Calculated properties

We ran r²SCAN+rVV10 on an N atom (in FN; bonded to F, and to As and Ga of the surface) of reacted NF3 (split into FN (on As and Ga) and 2 × F (on Ga)) on clean (110) surface of GaAs (coverage 0.74 per nm²) (remark: other products may be lower) and found that its internuclear distance of the nitrogen-fluorine bond is 1.41 Å, its N–As bond length to the surface is 1.77 Å, its N–Ga bond length to the surface is 2.02 Å and its height along the surface normal, measured from the adsorbate-free slab's topmost heavy atom is 0.4 Å.